Computed values

According to PBEsol on r2SCAN geometries, interstitial Co in amorphous SiO₂ (charge +1, mean over cells) (remark: the same calculation in r2SCAN missed its lab check; a learned potential made the glass) has a migration barrier over 10 Å from the lowest-energy site of 0.67 eV.
At the ωB97M-V//ωB97X-D3(BJ) level, gaseous Ge(OEt) (name: ethoxogermanium) shows a Ge(4p) character of the hole left by vertical ionisation of 92 % and a √⟨r²⟩ of the orbital emptied upon vertical ionization of 1.7 Å.
At the r2SCAN meta-GGA level, interstitial O at the coincidence interface of tetragonal MoSi2(110) with TiN(001) (one solute atom per 1.06 nm², matched at 6:12 surface cells, rotated by 1.7°, TiN strained by 2.7% and -3.8%) (remark: not checked against measurements; an idealized interface, with no sites tried inside the TiN) shows a free-surface segregation energy from an interstitial site in bulk MoSi₂ (negative if bound), solute on the TiN fracture surface of -4.45 eV.
At the LDA on r2SCAN+rVV10 geometries level, a freestanding (101)-oriented Hf₀.₅Zr₀.₅O₂ thin film 8 cation layers thick, cut from the ferroelectric orthorhombic Pca2_1 phase (polar axis c, Hf and Zr in alternate planes, with 2 H2O taken up on each face per 37 Å² cell) (remark: the same calculation in r2SCAN+rVV10 missed its lab check; includes the effect of the field from its faces' net charge; it may have no barrier to the lower form; only metastable) shows an average adsorption energy E_ads per H₂O molecule, referenced to the clean slab (negative if favourable) of -1.957 eV.
At the rev-vdW-DF2 level, CO adsorbate on the clean (0001) surface of cobalt (coverage 1.19 per nm², intact) (remark: the same calculation in r2SCAN+rVV10 missed its lab check) shows a ΔE_ads (negative means binding) of -1.78 eV.
According to HSE06 hybrid DFT, oxygen vacancy in amorphous InGaZnO₄ (cooling rate 3 K/ps) (remark: a learned potential made the glass; not checked against measurements; the RPA puts such levels lower in energy; some of its traps are shallow in r2SCAN, and may ionise in a larger cell) has a σ[ε(+2/0)] over samples, each charge at its lowest-energy site of 0.18 eV.
According to HSE06+rVV10 on r2SCAN+rVV10 geometries, Zn adatom on a free-standing 1T-HfS₂ monolayer with a nearest-neighbour S divacancy across the layer, one vacancy in the top and one in the bottom face (remark: not checked against measurements) has a cross-layer diffusion barrier starting at the landing site of 1.02 eV.
According to rev-vdW-DF2, atomic O adlayer on Ru(101̄5) (1.35 nm² cell) has a mean formation energy per adsorbate at 0.7 per nm², against O₂(g) of -3.20 eV, a mean formation energy per adsorbate at 3.0 per nm², against O₂(g) of -3.11 eV, a mean formation energy per adsorbate at 5.9 per nm², against O₂(g) of -2.79 eV, a mean formation energy per adsorbate at 8.9 per nm², against O₂(g) of -2.59 eV, a mean formation energy per adsorbate at 11.8 per nm², against O₂(g) of -2.42 eV and a mean formation energy per adsorbate at 13.3 per nm², against O₂(g) of -2.32 eV.